Computed values

Calculations on calcium platinum copper germanide (Ca2PtCu4Ge3) (space group P-4m2, No. 115) with r²SCAN yield a mean Bader charge (Ca) of 1.42 e, a mean Bader charge (Pt) of -0.92 e, a mean Bader charge (Cu) of -0.18 e and a mean Bader charge (Ge) of -0.40 e.

With r²SCAN, we obtain for Nb1 P2 Si2 Ti1 (space group P4mm, No. 99) a volume of 14.9 Å³ per atom.

Calculations on yttrium americium tantalum oxide (YAm2TaO6) (space group P2_1/c, No. 14) with r²SCAN yield an energy of formation of -3.31 eV per atom.

Calculations on C15H16Cl2N2Pd (space group P-1, No. 2) with r2SCAN+rVV10 yield a mean Bader basin volume (N) of 10.6 Å³, a mean Bader basin volume (H) of 6.5 Å³, a mean Bader basin volume (Pd) of 18.3 Å³, a mean Bader basin volume (C) of 10.7 Å³ and a mean Bader basin volume (Cl) of 31.3 Å³.

With r2SCAN+U, we obtain for sodium tungsten fluoride (Na3WF7) (space group Cm, No. 8) a mean electron mass of 7.10 electron masses.

Calculations on LaPd6Au6 (space group Immm) with r²SCAN yield a volume of 17.9 Å³ per atom.

With r2SCAN+U+rVV10, we obtain for Ba1 Cl8 Ge2 Mn1 (space group P-1, No. 2) a quadrupole coupling size (Mn) of 47.1 MHz, a highest NQR line (Mn) of 13.6 MHz, a field gradient Vzz (Ge) of -11.3 ×10²¹ V/m², a field gradient's asymmetry (Ge) of 0.24, a quadrupole coupling size (Ge) of 53.7 MHz and a highest NQR line (Ge) of 8.91 MHz.

With r2SCAN+rVV10, we obtain for strontium lanthanum indium selenide (Sr2LaInSe5) (space group Cmc2_1, No. 36) a calculated least direct gap of 1.71 eV.

Calculations on CaMg30SnO32 (space group P4/mmm) with r²SCAN yield an energy above hull of 83 meV/atom, a cohesive energy of 5.16 eV/atom, a density of 3.73 g/cm³ and a formation energy with spin-orbit coupling of -2.853 eV/atom.

With r2SCAN+rVV10, we obtain for C4H12Br4CuN2 (space group C2/c, No. 15) a field gradient Vzz (N) of -1.68 ×10²¹ V/m², a field gradient's asymmetry (N) of 0.73, a quadrupole coupling size (N) of 0.832 MHz, a highest NQR line (N) of 0.776 MHz, a field gradient Vzz (Cu) of -15.1 ×10²¹ V/m² and a field gradient's asymmetry (Cu) of 0.42.

With r²SCAN, we obtain for the Y-Ru-Rh compound Y3RuRh2 (space group Cmmm, No. 65) a mean Bader charge (Y) of 1.57 e, a mean Bader charge (Ru) of -1.60 e and a mean Bader charge (Rh) of -1.56 e.

With r2SCAN+U, we obtain for Ca1 Na2 O9 P2 V1 (space group Pnma, No. 62) an electrons per atom (filled shells, V 3d) of 3.0, a band centre from the valence band top (filled shells, V 3d) of -3.10 eV, an electrons per atom (filled shells, P 3p) of 1.0, a band centre from the valence band top (filled shells, P 3p) of -5.89 eV, an electrons per atom (filled shells, O 2p) of 5.1 and a band centre from the valence band top (filled shells, O 2p) of -3.60 eV.